1. RuFrF6 (space group R-3m, rhombohedral), (11-20) surface plane, 4.1 Å slab: DFT-PBEsol magnetic moment 0.38 μB/atom
2. AlCoIrHf (space group F-43m, cubic), (110) surface plane, 8.7 Å slab: DFT-r2SCAN magnetic moment 0.27 μB/atom
3. Fe4Pt2Pd2Ni, (100) film, about 11 Å thick (on the ordered crystal's own axes), with Ag for the outermost Pd: DFT-r2SCAN magnetic moment 1.60 μB/atom
4. Cu6Au5Mn (space group Immm, orthorhombic), (001) surface plane, 5.9 Å slab: DFT-HSE06 magnetic moment 0.37 μB/atom
5. CoLaBC (space group P4/nmm, tetragonal), (001) surface plane, 7.7 Å slab: HISS (remark: doubtful: the cells may be in different spin or electronic states, so their differences needn't come from the stated change) magnetic moment 0.24 μB/atom
6. elpasolite CrNaRb2F6, (110) surface plane, 11.9 Å slab: DFT-HSE06 magnetic moment 0.30 μB/atom
7. MnAlB (space group C2/m), (010) surface, 8.7 Å film: DFT (LDA) magnetic moment 0.38 μB/atom
8. Al5Cu2CoRu (space group Imm2, orthorhombic), (010) surface plane, 12.3 Å slab: MS-PBEl magnetic moment 0.17 μB/atom
9. CrFeSb4 (space group P2/m), (110) surface, 5.5 Å film: DFT-r2SCAN magnetic moment 0.52 μB/atom
10. α-TeVO4 (space group P21/c): r²SCAN+rVV10 magnetic moment 0.17 μB/atom
11. Co2RuLa (space group R3m, rhombohedral), (11-20) surface plane, 8.3 Å slab: AM05 magnetic moment 0.67 μB/atom
12. zircon-type CrPrO4, (110) surface plane, 7.7 Å slab: SOGGA magnetic moment 0.50 μB/atom